Calculated properties

Crystal, Case, Theory, Remark, ²H quadrupole coupling constant C_Q [MHz], Quadrupole asymmetry parameter η
non-crystalline In-Zn oxide of metal composition In:Zn = 1:2, "H atom (neighbours Zn at 1.67 Å (which has 3 O), In at 2.04 Å (5 O); nearest O at 2.61 and 2.73 Å) at an O vacancy holding one H (charge -1; as H on metal; the missing O was bonded to 3 In and 1 Zn; nearest metals In at 2.2 Å, In at 2.2 Å, Zn at 2.3 Å, In at 2.3 Å and In at 3.1 Å)", DFT (r2SCAN), "such values missed their lab check, which had only other elements; a learned potential made the glass; it may ionize in a larger cell; metals trap two of the electrons, and in HSE06 such forms are almost never as stable as charge +1", 0.060, 0.17
"In-Ga-Zn oxide (amorphous, 4:1:1 metal atomic ratio)", "H atom (of a hydroxyl; nearest O at 0.973 and 2.21 Å; its O has Zn at 2.10 Å (which has 4 O), In at 2.25 Å (5 O), In at 2.28 Å (6 O)) at interstitial H (charge -1; as a hydroxyl; nearest metals Zn at 2.3 Å, In at 2.6 Å, In at 2.6 Å, Zn at 2.9 Å and In at 3.0 Å)", DFT (r2SCAN), "such values missed their lab check, which had only other elements; a learned potential made the glass; it may ionize in a larger cell; metals trap two of the electrons, and in HSE06 such forms are almost never as stable as charge +1", 0.284, 0.03
non-crystalline Ga2O3, "H atom (of a hydroxyl; nearest O at 1.009 and 1.62 Å; its O has Ga at 1.86 Å (which has 4 O), Ga at 1.95 Å (5 O)) at interstitial H (charge +1; as a hydroxyl; nearest metals Ga at 2.4 Å, Ga at 2.4 Å, Ga at 2.6 Å, Ga at 2.7 Å and Ga at 3.4 Å)", LAK on r2SCAN geometries, "such values missed their lab check, which had only other elements; a learned potential made the glass", 0.171, 0.08
"In-Ga-Zn oxide (amorphous, 5:1:6 metal atomic ratio)", "H atom (of a hydroxyl; nearest O at 0.969 and 2.35 Å; its O has In at 2.19 Å (which has 5 O), In at 2.19 Å (6 O), In at 2.25 Å (5 O)) at interstitial H (charge +1; as a hydroxyl; nearest metals In at 2.5 Å, In at 2.6 Å, In at 2.7 Å, Ga at 2.7 Å and Zn at 3.0 Å)", HSE06 on r2SCAN geometries, "such values missed their lab check, which had only other elements; a learned potential made the glass", 0.294, 0.03
amorphous In-Zn oxide (In:Zn = 5:1), "H atom (of a hydroxyl; nearest O at 0.978 and 1.84 Å; its O has In at 2.09 Å (which has 5 O), In at 2.16 Å (6 O)) at an O vacancy holding two H (charge +2; as one H on metal and a hydroxyl; the missing O was bonded to 2 In and 1 Zn; nearest metals Zn at 1.8 Å, In at 2.2 Å, In at 2.5 Å, In at 3.4 Å and In at 3.4 Å)", HSE06 on r2SCAN geometries, "such values missed their lab check, which had only other elements; a learned potential made the glass", 0.254, 0.07
amorphous Ga-Zn oxide (Ga:Zn = 1:2), "H atom (of a hydroxyl; nearest O at 0.985 and 1.84 Å; its O has Zn at 1.99 Å (which has 4 O), Zn at 2.01 Å (4 O), Zn at 2.03 Å (5 O)) at interstitial H (charge +1; as a hydroxyl; nearest metals Zn at 2.4 Å, Zn at 2.4 Å, Zn at 2.4 Å, Ga at 2.6 Å and Zn at 2.8 Å)", LAK on r2SCAN geometries, "such values missed their lab check, which had only other elements; a learned potential made the glass; includes a lasting rearrangement of the glass", 0.229, 0.03
"In-Ga-Zn oxide (amorphous, 1:4:1 metal atomic ratio)", "H atom (of a hydroxyl; nearest O at 1.022 and 1.52 Å; its O has Ga at 1.91 Å (which has 5 O), In at 2.22 Å (5 O), Ga at 2.30 Å (5 O)) at interstitial H (charge +1; as a hydroxyl; nearest metals Ga at 2.3 Å, In at 2.5 Å, In at 2.5 Å, Ga at 2.6 Å and Ga at 2.8 Å)", DFT (r2SCAN), "such values missed their lab check, which had only other elements; a learned potential made the glass", 0.143, 0.13
amorphous In-Ga-Zn oxide (In:Ga:Zn = 1:1:2), "H atom (of a hydroxyl; nearest O at 0.988 and 1.76 Å; its O has Zn at 2.08 Å (which has 4 O), Zn at 2.11 Å (4 O), In at 2.13 Å (5 O)) at interstitial H (charge +1; as a hydroxyl; nearest metals Zn at 2.4 Å, Zn at 2.6 Å, Ga at 2.6 Å, In at 2.8 Å and Ga at 2.8 Å)", DFT (r2SCAN), "such values missed their lab check, which had only other elements; a learned potential made the glass", 0.223, 0.04
non-crystalline InGaZnO4, "H atom (neighbours Ga at 1.67 Å (which has 4 O), Zn at 1.72 Å (3 O); nearest O at 2.51 and 2.58 Å) at interstitial H (charge -1; as H on metal; nearest metals Ga at 1.7 Å, Zn at 1.7 Å, Zn at 2.7 Å, Ga at 3.3 Å and Ga at 3.3 Å)", DFT (r2SCAN), "such values missed their lab check, which had only other elements; a learned potential made the glass; usually not the lowest form at this charge; includes a lasting rearrangement of the glass", 0.082, 0.15
non-crystalline Ga-Zn oxide of metal composition Ga:Zn = 1:1, "H atom (neighbours Ga at 1.66 Å (which has 4 O), Zn at 1.84 Å (4 O); nearest O at 2.47 and 2.49 Å) at an O vacancy holding one H (charge -1; as H on metal; the missing O was bonded to 2 Ga and 1 Zn; nearest metals Zn at 1.7 Å, Ga at 1.9 Å, Zn at 2.5 Å, Zn at 3.0 Å and Ga at 3.1 Å)", LAK on r2SCAN geometries, "such values missed their lab check, which had only other elements; a learned potential made the glass; metals trap two of the electrons; includes a lasting rearrangement of the glass", 0.046, 0.82
amorphous In-Ga oxide (In:Ga = 2:1), "H atom (neighbours In at 1.83 Å (which has 5 O), In at 1.98 Å (5 O); nearest O at 2.42 and 2.55 Å) at interstitial H (charge -1; as H on metal; nearest metals In at 1.8 Å, In at 2.0 Å, In at 3.0 Å, In at 3.4 Å and Ga at 3.5 Å)", DFT (r2SCAN), "such values missed their lab check, which had only other elements; a learned potential made the glass; usually not the lowest form at this charge; includes a lasting rearrangement of the glass", 0.057, 0.31
non-crystalline Ga-Zn oxide of metal composition Ga:Zn = 2:1, "H atom (neighbours Ga at 1.61 Å (which has 3 O), Ga at 1.75 Å (4 O); nearest O at 2.57 and 2.57 Å) at an O vacancy with one H 3.6 Å away (charge -1; as H on metal; the missing O was bonded to 2 Ga and 1 Zn; the metals nearest to the vacant site are Ga at 1.5 Å, Ga at 1.6 Å, Zn at 2.1 Å, Ga at 3.2 Å and Ga at 3.2 Å)", DFT (r2SCAN), "such values missed their lab check, which had only other elements; a learned potential made the glass; metals trap two of the electrons; includes a lasting rearrangement of the glass", 0.089, 0.25